Calculated properties

| formula | functional | breaking C-Si bond distance at the TS [Å] | TS imaginary mode frequency with a frozen slab (absolute value) [cm-1] | total net Bader charge of the adsorbed species in the TS geometry [e] | zero-point vibrational energy correction to the forward reaction barrier [eV] |
|---|---|---|---|---|---|
| the reaction cyclo[C(CH2CH3)(SiI)CHCHCHCH]* → (EtCp)* + SiI* on Si-terminated CoSi2(111) | rev-vdW-DF2 | 2.43 | 185 | -0.26 | -0.03 |